DFT results

diamond cubic Si, N interstitial defect, q = 0, point group Cs by HSE06 at r2SCAN's lattice => mean N–Si distance over 3 neighbors of the defect N atom in a 64-site cell with one k-point 1.751 Å